Calculated properties

tetragonal Si$_2$BP (space group No. 122) by AMSET (on r2SCAN's bands) → mobility of electrons in the cell 1296.2 cm²/(V s), mobility of holes in the cell 1344.2 cm²/(V s)